Simulation summary

Ca3Au2Cd2Sb4 (space group P-3m1) was studied in HSE06 (remark: doubtful: it includes the strain energy of another functional's geometry), where its formation energy equals -0.74 eV/atom.

PF3 (space group P63) (at 2 GPa) was studied in DD-r2SCANH, where its computed band gap equals 10.38 eV.

Within r2SCAN, SnCdPb2Te4 (space group Fmmm, no. 69) is found to have a lattice constant a of 9.061 Å, a lattice constant b of 9.063 Å, a lattice constant c of 12.71 Å, a density of 7.357 g/cm³ and a mean distance to the nearest neighbour of 3.136 Å.

Within EAM (force field), Cu5PtCo (space group Cm, no. 8) is found to have a volume of 11.7 Å³/atom.

Within r2SCAN, Sn4CdPbS6 (space group P2/m, no. 10) is found to have a lattice constant a of 7.133 Å, a lattice constant b of 4.104 Å, a lattice constant c of 9.965 Å, a density of 5.618 g/cm³, a mean distance to the nearest neighbour of 2.808 Å and a β of the conventional cell of 90.35 °.

Within HSE06+D3(BJ), C34H24O2 (space group C2/c) is found to have a formation energy of -0.03 eV/atom.

Within PBEsol, B3AlN3Sb (space group Pm, no. 6) is found to have a density of states within about 0.2 eV of the Fermi level of 0.146 states/eV per atom.

Within rVV10, AsPTe3 (space group C2/m, no. 12) is found to have a volume of 28.5 Å³/atom.

Sr3As2 (space group Immm, no. 71) was studied in r2SCAN, where its volume equals 40.4 Å³/atom.

Cs2SiH6 (space group Fm-3m, no. 225) (-2% uniaxial strain parallel to [001]) was studied in HSE06 (remark: doubtful), where its hole mass (harmonic mean over directions) equals 1.902 m_e.

NbCs2Br4I2 (space group I4/mmm, no. 139) (lattice parameters set to Rb2NbBr4I2 values) was studied in r2SCAN, where its mean distance to the nearest neighbour equals 2.904 Å and its mean distance from the Cs site to its 12 nearest neighbours equals 3.875 Å.

ordered MgSi0.25Ge0.75P0.5As1.5 (space group P1, no. 1) was studied in LDA, where its computed smallest direct gap equals 1.027 eV.

KNaNb2O6 (space group Cm) was studied in HSE06, where its computed band gap equals 3.23 eV.

Within vdW-DF-cx, CaPbTe2 (space group P4/mmm) is found to have a computed band gap of 1.07 eV.

Within r2SCAN-L, ScPtPd2 (space group P4/mmm) is found to have a density of states within about 0.2 eV of the Fermi level of 0.726 states/eV per atom and a mean Fermi velocity of 3.739 10⁵ m/s.

RuK2H6 (space group P-3m1, no. 164) was studied in r2SCAN, where its median energy of the optical transitions equals 5.202 eV.